DFT results

zinc-blende LiI in F-43m by DFT-PBEsol -> crystallographic density Dx 3.505 g/cc, average nearest-neighbor distance ⟨dNN⟩ 2.741 Å, unit-cell parameter a 6.330 Å, minimum pair distance r_min around Li sites 2.741 Å [measured: LiI (cubic, Fm-3m): density = 4.08 g/cm³]
β-cristobalite-type germanium(IV) oxide in I4̄2d by DFT-PBEsol -> crystallographic density Dx 3.594 g/cc, c-axis lattice parameter 7.498 Å [measured: GeO2 (α, tetragonal, P42/mnm): density = 6.239 g/cm³ (293 K)]
GeSnC₂ in P4̄m2 by DFT-PBEsol -> crystallographic density Dx 6.468 g/cc, average nearest-neighbor distance ⟨dNN⟩ 2.046 Å, unit-cell parameter a 3.384 Å, c-axis lattice parameter 4.827 Å, mean Sn-site bond distance (CN = 4) 2.151 Å
Zr₂VCN₂ in I4mm by DFT-PBEsol -> crystallographic density Dx 6.785 g/cc, average nearest-neighbor distance ⟨dNN⟩ 2.130 Å, unit-cell parameter a 3.170 Å, c-axis lattice parameter 13.32 Å, mean V-site bond distance (CN = 6) 2.206 Å
CaSi₂ (calcium disilicide) in I4/mmm by DFT-PBEsol -> crystallographic density Dx 2.409 g/cc, average nearest-neighbor distance ⟨dNN⟩ 2.447 Å, unit-cell parameter a 4.081 Å, c-axis lattice parameter 7.967 Å, mean first-shell distance at the Si site 2.237 Å [measured: CaSi2 (C12, R-3m): density = 2.5 g/cm³]
RhRu in R3̄m by DFT-PBEsol -> crystallographic density Dx 12.62 g/cc, average nearest-neighbor distance ⟨dNN⟩ 2.660 Å, unit-cell parameter a 2.660 Å, c-axis lattice parameter 13.13 Å, mean Rh-site bond distance (CN = 12) 2.667 Å
VTaNbC3 in I4mm by DFT-PBEsol -> crystallographic density Dx 9.623 g/cc, average nearest-neighbor distance ⟨dNN⟩ 2.128 Å, unit-cell parameter a 3.084 Å, c-axis lattice parameter 13.09 Å, mean V-site bond distance (CN = 6) 2.169 Å
InAg in P3̄m1 by DFT-PBEsol -> crystallographic density Dx 9.025 g/cc, average nearest-neighbor distance ⟨dNN⟩ 2.873 Å, unit-cell parameter a 3.188 Å, c-axis lattice parameter 9.311 Å, mean In-site bond distance (CN = 12) 3.127 Å
cubic sodium tetraselenoantimonate, (001) in-plane biaxial strain of +1.5% by DFT-r2SCAN -> crystallographic density Dx 3.943 g/cc, average nearest-neighbor distance ⟨dNN⟩ 2.718 Å, distance from antimony to the closest atom in its first coordination shell 2.494 Å, distance from Sb to its farthest first-shell neighbor 2.494 Å
zinc-blende ZnS in F-43m, +1.6% biaxial strain in the (001) plane by DFT-PBEsol -> crystallographic density Dx 4.176 g/cc, average nearest-neighbor distance ⟨dNN⟩ 2.327 Å, distance from sulfur to the closest atom in its first coordination shell 2.327 Å, distance from S to its farthest first-shell neighbor 2.327 Å [measured: unstrained ZnS (sphalerite, F-43m): density = 4.1 g/cm³]
rock salt columbium carbide, (001) in-plane biaxial strain of -1.6% by DFT-PBEsol -> crystallographic density Dx 8.115 g/cc, average nearest-neighbor distance ⟨dNN⟩ 2.189 Å, distance from niobium to the closest atom in its first coordination shell 2.189 Å, distance from Nb to its farthest first-shell neighbor 2.239 Å, lattice strain Δd/d0 of the (001) planes 0.650 % [measured: unstrained NbC (cubic, Fm-3m): density = 7.82 g/cm³ (298 K)]
CdMgSe₂ in P4̄m2 by DFT-PBEsol -> crystallographic density Dx 4.524 g/cc, average nearest-neighbor distance ⟨dNN⟩ 2.585 Å, unit-cell parameter a 4.259 Å, c-axis lattice parameter 5.962 Å, mean Se-site bond distance (CN = 4) 2.600 Å
ZnO in F-43m by DFT-PBEsol -> crystallographic density Dx 5.735 g/cc, average nearest-neighbor distance ⟨dNN⟩ 1.971 Å, unit-cell parameter a 4.551 Å, minimum pair distance r_min around Zn sites 1.971 Å [measured: a = 4.47 Å (zinc-blende); ZnO (hexagonal, P63mc): density = 5.7 g/cm³ (293 K)]
Y4Bi3As in Pm-3m by DFT-PBEsol -> crystallographic density Dx 7.634 g/cc, average nearest-neighbor distance ⟨dNN⟩ 3.064 Å, unit-cell parameter a 6.127 Å, average distance from As to its 6 nearest neighbors 3.064 Å, average distance from Bi to its 6 nearest neighbors 3.064 Å
hafnium nickel stannide half-Heusler, (001) in-plane biaxial strain of +3.6% by DFT-PBEsol -> crystallographic density Dx 10.22 g/cc, average nearest-neighbor distance ⟨dNN⟩ 2.660 Å, distance from nickel to the closest atom in its first coordination shell 2.660 Å, distance from Ni to its farthest first-shell neighbor 2.660 Å, lattice strain Δd/d0 of the (001) planes -1.892 % [measured: unstrained HfNiSn (AgAsMg type, F-43m): density = 10.5 g/cm³ (powder, X-ray density)]
Al₃NiCoRh in P4mm by DFT-PBEsol -> crystallographic density Dx 6.905 g/cc, average nearest-neighbor distance ⟨dNN⟩ 2.486 Å, unit-cell parameter a 2.910 Å, c-axis lattice parameter 8.563 Å, mean Rh-site bond distance (CN = 8) 2.559 Å